Within rev-vdW-DF2, $\mathrm{V_{S}}$ (q = 0) (3-fold site) in MgLa$_4$OS$_6$ in P6$_3$mc, hexagonal (relative to the pure elements, supercell of 24 atoms) (remark: doubtful: it includes the strain energy of another functional's geometry) is found to have a formation energy of 4.49 eV.
$\mathrm{Sb_{i}}$ (q = 0) in CuPt-ordered GaAs$_{0.5}$Sb$_{0.5}$ (relative to the pure elements, supercell of 28 atoms) was studied in PBE (remark: doubtful: it includes the strain energy of another functional's geometry), where its formation energy equals 3.66 eV.
$\mathrm{V_{As}}$ (q = 0) in AlBAsSb in R3m, rhombohedral (relative to the pure elements, supercell of 28 atoms) was studied in PBE, where its formation energy equals -0.68 eV.
Within r2SCAN, $\mathrm{Al_{As}}$ (q = 0) (next to 1 Ga and 3 In) in ordered In$_{0.5}$Ga$_{0.25}$Al$_{0.25}$As in R3m, rhombohedral (relative to the pure elements, supercell of 32 atoms) (remark: doubtful: it includes the strain energy of another functional's geometry) is found to have a formation energy of 2.41 eV.
Within optB88-vdW, $\mathrm{V_{Se}}$ (q = 0) (next to 3 Ta) in MoTaS$_2$Se$_2$ in R3m, rhombohedral (relative to the pure elements, supercell of 24 atoms) (remark: doubtful: it includes the strain energy of another functional's geometry) is found to have a formation energy of 2.25 eV.
$\mathrm{V_{S}}$ (q = 0) (next to 4 Cd) in Hg$_3$Cd$_3$S$_2$Se$_4$ in P3m1, trigonal (relative to the pure elements, supercell of 36 atoms) was studied in r2SCAN, where its formation energy equals 3.04 eV.
Within PBEsol, a neutral Li interstitial in InB2P2As in I-4m2 (30-atom cell, from the pure elements) is found to have a formation energy of 0.96 eV.
$\mathrm{V_{O}}$ (q = 0) (next to 2 Sn) in barium niobium tin oxide Ba$_2$NbSnO$_6$ in P4/mmm, tetragonal (relative to the pure elements, supercell of 30 atoms) was studied in MACE-MPA-0 (machine-learned potential), where its formation energy equals 3.55 eV.
Within PET-OMAD-S (machine-learned potential), $\mathrm{V_{Al}}$ (q = 0) in ordered In$_{0.5}$Al$_{0.5}$Sb in P$\bar{4}$m2, tetragonal (relative to the pure elements, supercell of 32 atoms) is found to have a formation energy of 2.14 eV.
Within PET-OMat-S+D3(BJ) (machine-learned potential), $\mathrm{In_{As}}$ (q = 0) (next to 2 Ga and 2 In) in GaIn$_2$AsSb$_2$ in Pm, monoclinic (relative to the pure elements, supercell of 24 atoms) is found to have a formation energy of 1.39 eV.
Within SevenNet-l3i5 (machine-learned potential), $\mathrm{C_{i}}$ (q = 0) in ordered Hf$_{0.75}$Zr$_{0.25}$N in I4/mmm, tetragonal (relative to the pure elements, supercell of 32 atoms) is found to have a formation energy of 3.31 eV.
Within RPBE, $\mathrm{V_{B}}$ (q = 0) (site 1 of 2) in hafnium zirconium molybdenum boride HfZr$_2$MoB$_8$ in Pmmm, orthorhombic (relative to the pure elements, supercell of 24 atoms) (remark: doubtful: it includes the strain energy of another functional's geometry) is found to have a formation energy of 1.72 eV.
Within LDA, $\mathrm{N_{i}}$ (q = 0) in zinc-blende GaN (32-atom supercell, N-rich conditions) is found to have a formation energy of 4.62 eV.
Within PBEsol, $\mathrm{Mg_{Sc}}$ (q = 0) in B2 ScMg in Pm$\bar{3}$m, cubic (32-atom supercell, Mg-rich conditions) is found to have a formation energy of 0.06 eV.
Within PBE+D3(BJ), a neutral Sn vacancy in beta-Sn3N4 in P63/m (28-atom cell, N-rich) (remark: doubtful: it includes the strain energy of another functional's geometry) is found to have a formation energy of 8.65 eV.
$\mathrm{Pt_{Pd}}$ (q = 0) in iridium platinum palladium silicide Ir$_2$PtPdSi$_4$ in Pm, monoclinic (relative to the pure elements, supercell of 32 atoms) was studied in MS2 (remark: doubtful: it includes the strain energy of another functional's geometry), where its formation energy equals -0.32 eV.
Within PET-OMat-S (machine-learned potential), $\mathrm{V_{N}}$ (q = 0) (next to 2 Ge and 1 Si) in ordered Ge$_{1.5}$Si$_{1.5}$N$_4$ in P$\bar{6}$, hexagonal (relative to the pure elements, supercell of 28 atoms) is found to have a formation energy of 2.78 eV.
Within revPBE, a neutral Al vacancy (site 2 of 3) in YAl3O6 in R3 (40-atom cell, from the pure elements) (remark: doubtful: it includes the strain energy of another functional's geometry) is found to have a formation energy of 10.67 eV.
$\mathrm{V_{Hg}}$ (q = 0) in ordered Hg$_{0.5}$Cd$_{0.5}$Se$_{0.5}$Te$_{0.5}$ in R3m, rhombohedral (relative to the pure elements, supercell of 28 atoms) was studied in PBE (remark: doubtful), where its formation energy equals 1.97 eV.
Within PBE+D3(BJ), $\mathrm{V_{S}}$ (q = 0) (site 4 of 7) in ordered MoSe$_{0.25}$S$_{1.75}$ in Cm, monoclinic (relative to the pure elements, supercell of 24 atoms) is found to have a formation energy of 3.41 eV.
$\mathrm{Zr_{Ti}}$ (q = 0) in ordered Zr$_{0.5}$Ti$_{0.5}$N in R$\bar{3}$m, rhombohedral (relative to the pure elements, supercell of 28 atoms) was studied in PET-OMat-S (machine-learned potential), where its formation energy equals -0.01 eV.
A neutral P vacancy in NbP in I41md (36-atom cell, Nb-rich) was studied in PBE (remark: doubtful), where its formation energy equals 1.93 eV.
$\mathrm{P_{Al}}$ (q = 0) (site 3 of 6) in ordered AlP$_{0.5}$As$_{0.5}$ in P3m1, trigonal (relative to the pure elements, supercell of 48 atoms) was studied in r2SCAN, where its formation energy equals 3.06 eV.
Within MACE-MPA-0 (machine-learned potential), a neutral Se vacancy (next to 1 Ti and 2 Zr) in a sheet of ZrTiSe2Te2 (36-atom cell, from the pure elements) is found to have a formation energy of 2.58 eV.